Simulation summary

| Crystal | Space group | Theory | Result |
|---|---|---|---|
| AlO4SbSr | #14 | DFT (r2SCAN) | net magnetic moment 0.0 μB/atom |
| C3CaZr5 | #164 | DFT (r2SCAN) | density 5.38 g/cm³; energy above competing phases 72 meV/atom; cohesive energy 6.60 eV/atom; states at Fermi level 0.34 per eV per atom |